Simulation summary

Crystal; System; Theory; Remark; Shortest bond length Ru-Al [Å]; Longest bond length Ru-Al [Å]; Shortest bond length Ru-Ru [Å]; Longest bond length Ru-Ru [Å]; Bond length Ru-C (to the adsorbate) [Å]; Bond length Ru-O (to the adsorbate) [Å]
bare RuAl(110); "surface Ru atom (bonded to 6 Al and 4 Ru, and to C and O of the adsorbate; 0.1 Å above the adsorbate-free surface's top heavy atom; one of 3 alike) beside intact adsorbed Mo(CO)6, coverage 1.00 per nm²"; r²SCAN+rVV10; at best metastable, as a reacted form is lower; 2.56; 2.63; 2.93; 3.02; 2.18; 2.18